Calculated properties

Task: estimate the r²SCAN result for Sb on Cu's site in amorphous Cu50Ta50 (mean over sites) (remark: this method missed its lab check; a learned potential made the glass; only 1 site gave a value; sites were chosen for an easy hop of the host's atom).
Answer: activation energy offset from copper self-diffusion by vacancy hopping (migration energy difference minus vacancy binding energy) -0.18 eV